Calculated properties

gaseous ScPhCl2⁺, doublet, rearranged, cation of: dichloro(phenyl)scandium
functional: ωB97X-D3(BJ)
d_min(Sc–C): 2.583 Å
d_min(Sc–Cl): 2.232 Å